DFT results

[r²SCAN] a-InGaZnO4 (cooling rate 270 K/ps), O atom (bonded to 1 In and 2 Ga; 2.35 Å from the defect) at an O vacancy (charge 0; the missing O was bonded to 1 In, 2 Ga and 1 Zn; nearest metals Ga at 1.5 Å, Zn at 1.7 Å, Ga at 2.4 Å, In at 2.5 Å and In at 3.5 Å) (remark: not checked against measurements; a learned potential made the glass; with the core hole its sign may differ): O 1s binding energy shift in the initial-state approximation, relative to the O mean in the pristine film = 0.05 eV, initial-state oxygen 1s core-electron binding energy minus that of the same atom without the defect = 0.02 eV